First-principles data

r2SCAN gives Fe₄CaSr₃O₁₂ [P4/mmm, tetragonal] a net moment of 0.77 μB/atom.
PBE gives Sr2YSbO6 [P21/c] a net moment of 0.00 μB/atom.
r2SCAN gives Ti₃Na₄O₈ [F222, orthorhombic] a net moment of 0.00 μB/atom.
HSE06 predicts that MgIn2S4 [R-3m] has an energy of formation of -0.95 eV/atom.